DFT results

Compound; Symmetry; Case; Theory; Remark; E_f(strained) − E_f(unstrained) for q = +1 at E_F = E_VBM, hydrostatic ΔV/V_0 = -1.5% [meV]; E_f(strained) − E_f(unstrained) for q = +1 at E_F = E_VBM, hydrostatic ΔV/V_0 = +1.5% [meV]; Formation energy at -2% (001) biaxial strain relative to the unstrained crystal, charge state +1, Fermi level at the valence band maximum [meV]; Formation energy at +2% (001) biaxial strain relative to the unstrained crystal, charge state +1, Fermi level at the valence band maximum [meV]; Change in defect formation energy at -1% strain under uniaxial stress along [100], charge state +1, Fermi level at the VBM [meV]; Change in defect formation energy at +1% strain under uniaxial stress along [100], charge state +1, Fermi level at the VBM [meV]
β-Ga₂O₃; C2/m, monoclinic; vacancy–Sn defect pair (Vac_O–Sn_Ga), lowest-energy configuration for each charge state; HSE; not checked against measurements; 31; -40; 85; -35; -22; 22